DFT results

According to r2SCAN+U and HSE06, KCuCrF6 [No. 14] has a frequency of the strongest IR mode of 523 cm⁻¹, an I_IR of the strongest band of 446 km/mol, a total intensity of the IR-active modes of 2272 km/mol and a maximum polar LO phonon wavenumber of 643 cm⁻¹.
At the r2SCAN with spin–orbit coupling level, free holes in SrCa2N2 [No. 164] shows a (S²σ/τ)_max at room temperature of 19 ×10¹⁰ W/(m K² s), a (S²σ/τ)_max at T = 600 K of 41 ×10¹⁰ W/(m K² s) and a (S²σ/τ)_max at T = 900 K of 51 ×10¹⁰ W/(m K² s).
At the r2SCAN meta-GGA level, BiAsO4 [I41/a] shows an ε(0) of 33.
At the HSE06 hybrid DFT level, Li6Nb2O7 [No. 2] shows an optical dielectric constant of 4.25, a RI of 2.06, a refractive index anisotropy (Δn) of 0.546, an electronic zero-frequency reflectivity R(0) of 0.120 and an electronic contribution to the polarizability of 18.3 Å³ per formula unit.
At the r2SCAN meta-GGA level, La3AgO6 [No. 10] shows an atomic volume of 15 A^3/atom.
At the r2SCAN meta-GGA level, BaAg2SnS4 [No. 23] shows a Fröhlich-model mass m* of valence-band holes of 0.48 m0 and an electron Fröhlich mass of 0.32 m0.
According to r2SCAN meta-GGA, type-II clathrate Ge [No. 227] has a mean energy of the longitudinal polar phonons of 19 meV.
According to r2SCAN with spin–orbit coupling, ScInS2 [No. 160] (remark: The undoped crystal's own electrons and holes change the coefficient by 10 μV/K or more up to 10¹⁸ per cm³ at 600 K and up to 10¹⁹ at 900 K, and the second set's often at heavier doping and lower temperature too. Those values hang on the gap, and on giving electrons and holes the same relaxation time. r2SCAN usually makes a gap too narrow. HSE06 gives these bands a gap of 0.88 eV) has a S (undoped, τ ∝ 1/DOS, 300 K) of 644 uV/K, a S (undoped, τ ∝ 1/DOS, 600 K) of 373 uV/K and a S (undoped, τ ∝ 1/DOS, 900 K) of 279 uV/K.
According to r2SCAN meta-GGA, stibiocolumbite (NbSbO4) has a phonon cut-off frequency ν_max of 908 cm⁻¹, a highest longitudinal-optic mode frequency at the Brillouin zone centre of 908 cm⁻¹, a ⟨ω_ph⟩ of 345 cm⁻¹, a first-moment Debye temperature of 662 K, a largest gap in the phonon spectrum of 42 cm⁻¹ and an E_ZPE of 64.1 meV atom⁻¹.
According to r2SCAN meta-GGA, Na3GaB4O9 [No. 11] (at T = 300 K) has an a-axis κ_ph within one 100 nm crystallite of 1.6 W/mK, a lattice thermal conductivity κ_L of an individual 100 nm crystallite along the b axis of 2.6 W/mK and a grain-interior phonon thermal conductivity parallel to c at 100 nm grain size of 2.7 W/mK.
According to r2SCAN with spin–orbit coupling, n-type conduction in Wadsley–Roth Nb9O21(PO4) [No. 82] has a S (600 K, doping 1e+18 cm⁻³) of -721 uV/K, a S (600 K, doping 1e+19 cm⁻³) of -523 uV/K, a S (600 K, doping 1e+20 cm⁻³) of -325 uV/K and a S (600 K, doping 1e+21 cm⁻³) of -130 uV/K.
At the r2SCAN with spin–orbit coupling level, n-type conduction in Sr3Lu4O9 [No. 155] shows a S (300 K, doping 1e+18 cm⁻³) of -398 uV/K, a S (300 K, doping 1e+19 cm⁻³) of -208 uV/K and a S (300 K, doping 1e+20 cm⁻³) of -67 uV/K.